ZrPtGe₂ (Pmn2₁) was studied in DFT-PBE, where its mass density equals 9.880 g/cc, its nearest-neighbor distance averaged over all atoms equals 2.613 Å, its lattice parameter a equals 4.110 Å, its length of lattice vector b equals 6.286 Å, its c equals 5.615 Å and its average distance between Ge and its 10 nearest neighbours equals 2.910 Å.
Within DFT-PBE, ScBi2AlO6 (R3) is found to have a mass density of 7.240 g/cc, a nearest-neighbor distance averaged over all atoms of 2.052 Å, a lattice parameter a of 5.628 Å, a c of 14.70 Å and an average distance between Bi and its 6 nearest neighbours of 2.426 Å.
Hg₂ZnCdTe₄ (I-42m) was studied in DFT-PBEsol, where its mass density equals 6.912 g/cc, its nearest-neighbor distance averaged over all atoms equals 2.706 Å, its lattice parameter a equals 6.403 Å, its c equals 12.77 Å, its average distance between Zn and its 4 nearest neighbours equals 2.639 Å and its average distance between Cd and its 4 nearest neighbours equals 2.819 Å.
Within DFT-PBEsol, Zn₃CdSe₂S₂ (Pm) is found to have a mass density of 4.975 g/cc, a nearest-neighbor distance averaged over all atoms of 2.372 Å, a lattice parameter a of 6.522 Å, a length of lattice vector b of 3.958 Å, a c of 6.860 Å and a cell angle beta (conventional cell) of 90.22 degrees.
Within r2SCAN+D3(BJ), ordered Bi₂Se₁.₅Te₁.₅ (C2/m) is found to have a mass density of 7.542 g/cc, a nearest-neighbor distance averaged over all atoms of 2.955 Å, a lattice parameter a of 20.43 Å, a length of lattice vector b of 4.269 Å, a c of 7.396 Å and a cell angle beta (conventional cell) of 96.50 degrees.
Within DFT-PBE, Li₂Pd₂PtSN₈ (C2/m) is found to have a mass density of 6.136 g/cc, a nearest-neighbor distance averaged over all atoms of 1.898 Å, a lattice parameter a of 10.10 Å, a length of lattice vector b of 6.136 Å, a c of 5.871 Å and a cell angle beta (conventional cell) of 122.7 degrees.
Ga₃As₂N (Cmc2₁) was studied in DFT-PBEsol, where its mass density equals 5.719 g/cc, its nearest-neighbor distance averaged over all atoms equals 2.130 Å, its lattice parameter a equals 11.18 Å, its length of lattice vector b equals 6.402 Å, its c equals 6.055 Å and its average distance between As and its 4 nearest neighbours equals 2.446 Å.
Within DFT-PBEsol, CuAg₃I₄ (P-43m) is found to have a mass density of 5.890 g/cc, a nearest-neighbor distance averaged over all atoms of 2.663 Å, a lattice parameter a of 6.319 Å, an average distance between Cu and its 4 nearest neighbours of 2.586 Å and an average distance between Ag and its 4 nearest neighbours of 2.789 Å.
Al₂In₂Sb₃N (Cmm2) was studied in DFT-PBE, where its mass density equals 5.185 g/cc, its nearest-neighbor distance averaged over all atoms equals 2.334 Å, its lattice parameter a equals 8.478 Å, its length of lattice vector b equals 8.647 Å, its c equals 5.792 Å and its average nearest-neighbor distance for indium atoms equals 2.365 Å.
Cd2MgSeTe2 (P3m1) was studied in DFT-PBEsol, where its mass density equals 5.138 g/cc, its nearest-neighbor distance averaged over all atoms equals 2.707 Å, its lattice parameter a equals 4.467 Å, its c equals 21.81 Å and its average distance between Mg and its 4 nearest neighbours equals 2.700 Å.
ScAlInGaO6 (R3) was studied in DFT-PBEsol, where its mass density equals 5.544 g/cc, its nearest-neighbor distance averaged over all atoms equals 1.952 Å, its lattice parameter a equals 5.122 Å, its c equals 13.94 Å, its average distance between Sc and its 6 nearest neighbours equals 2.115 Å and its average distance between Al and its 6 nearest neighbours equals 1.933 Å.
CsRbCaZnBr₆ (F-43m) was studied in DFT-PBE, where its mass density equals 3.920 g/cc, its nearest-neighbor distance averaged over all atoms equals 2.931 Å, its lattice parameter a equals 11.08 Å, its average distance between Cs and its 12 nearest neighbours equals 3.920 Å and its average distance between Rb and its 12 nearest neighbours equals 3.920 Å.
Sr2SnPbO6 (Fm-3m) was studied in DFT-PBEsol, where its mass density equals 7.001 g/cc, its nearest-neighbor distance averaged over all atoms equals 2.214 Å, its lattice parameter a equals 8.274 Å and its average distance between Sr and its 12 nearest neighbours equals 2.926 Å.
Within DFT-PBEsol, In3Ga3Sb2As4 (Cm) is found to have a mass density of 5.547 g/cc, a nearest-neighbor distance averaged over all atoms of 2.540 Å, a lattice parameter a of 7.368 Å, a length of lattice vector b of 12.78 Å, a c of 7.397 Å and a cell angle beta (conventional cell) of 109.4 degrees.
Within DFT-PBEsol, ordered HgSe₀.₅S₀.₅ (P-4m2) is found to have a mass density of 7.834 g/cc, a nearest-neighbor distance averaged over all atoms of 2.582 Å, an average distance between S and its 4 nearest neighbours of 2.560 Å and an average distance between Se and its 4 nearest neighbours of 2.647 Å.
La2Pt3AuSn2Si2 (C2) was studied in DFT-PBEsol, where its mass density equals 10.74 g/cc, its nearest-neighbor distance averaged over all atoms equals 2.670 Å, its lattice parameter a equals 6.269 Å, its length of lattice vector b equals 10.56 Å, its c equals 6.331 Å and its cell angle beta (conventional cell) equals 92.73 degrees.
InGaAl₂Se₆ (R3) was studied in DFT-PBE, where its mass density equals 5.199 g/cc, its nearest-neighbor distance averaged over all atoms equals 2.579 Å, its lattice parameter a equals 6.637 Å, its c equals 17.89 Å, its average distance between Ga and its 6 nearest neighbours equals 2.644 Å and its average distance between In and its 6 nearest neighbours equals 2.775 Å.
Within DFT-PBE, Co₂NiPtSi₈ (P2/m) is found to have a mass density of 5.988 g/cc, a nearest-neighbor distance averaged over all atoms of 2.327 Å, a lattice parameter a of 6.724 Å, a length of lattice vector b of 3.855 Å, a c of 6.772 Å and a cell angle beta (conventional cell) of 109.6 degrees.
Within DFT-PBEsol, Ba₃SrZr₂Sn₂O₁₂ (I4mm) is found to have a mass density of 6.513 g/cc, a nearest-neighbor distance averaged over all atoms of 2.223 Å, a lattice parameter a of 5.869 Å, a c of 16.46 Å, an average distance between Ba and its 12 nearest neighbours of 2.933 Å and an average distance between Sr and its 12 nearest neighbours of 2.905 Å.
Rb₂PdHgI₆ (I4/mmm) was studied in DFT-PBE, where its mass density equals 4.724 g/cc, its nearest-neighbor distance averaged over all atoms equals 2.994 Å, its lattice parameter a equals 8.584 Å, its c equals 11.82 Å and its average distance between Rb and its 12 nearest neighbours equals 4.268 Å.
Within DFT-PBEsol, ordered Al₀.₂₅In₀.₇₅ (Pm-3m) is found to have a mass density of 6.609 g/cc, a nearest-neighbor distance averaged over all atoms of 3.207 Å, a lattice parameter a of 4.536 Å, an average distance between Al and its 12 nearest neighbours of 3.207 Å and an average distance between In and its 12 nearest neighbours of 3.207 Å.
Ba₂ZnCdO₂Se₂ (Pm) was studied in DFT-PBE, where its mass density equals 5.526 g/cc, its nearest-neighbor distance averaged over all atoms equals 2.360 Å, its length of lattice vector b equals 3.862 Å, its c equals 13.91 Å, its cell angle beta (conventional cell) equals 94.83 degrees and its average nearest-neighbor distance for zinc atoms equals 1.923 Å.
ZnAl₂O₄ spinel (Fd-3m) was studied in DFT-PBEsol, where its mass density equals 4.586 g/cc, its nearest-neighbor distance averaged over all atoms equals 1.923 Å, its lattice parameter a equals 8.098 Å and its average distance between Zn and its 4 nearest neighbours equals 1.949 Å. Experiment gives it a density of 4.58 g/cm³ (spinel) and a = 8.087 Å (spinel).
Ge₄SnSiN₈ (Pm) was studied in DFT-PBEsol, where its mass density equals 5.115 g/cc, its nearest-neighbor distance averaged over all atoms equals 1.821 Å, its lattice parameter a equals 8.118 Å, its length of lattice vector b equals 3.109 Å, its c equals 8.147 Å and its cell angle beta (conventional cell) equals 119.9 degrees.